Computed values

Within r2SCAN+rVV10, Al2Ca3As4 (space group C2/c, monoclinic) is found to have a total magnetic moment per atom of 0.0 μ_B/atom.